DFT results

Calculations on KMnTe₂ [I-4m2] with HSE06 yield a calculated band gap in one spin channel of 2.72 eV.
Calculations on Zr2Zn3Ga3 [Pmmm] with r²SCAN yield an electric field gradient V_zz at Zr of 0.51 ×10²¹ V/m², a quadrupole asymmetry parameter for zirconium of 0.93, an unsigned quadrupole coupling constant (QCC) of Zr of 2.17 MHz and a highest zero-field quadrupole resonance frequency of the Zr nuclei of 0.581 MHz.